Within DFT-r2SCAN, Mg2TiO4 (Imma) (at 12 GPa) is found to have a volume per atom of 10.0 Å³ per atom.
C₆H₁₂N₂PdS₄ (#2) (-3% biaxial strain in the (100) plane) was studied in HSE06+D3, where its volume per atom equals 11.3 Å³ per atom.